First-principles data

crystal & space group & theory & E_form [eV per atom] \\
\hline
ZrMoW & Imma & DFT (PBEsol) & -0.13 \\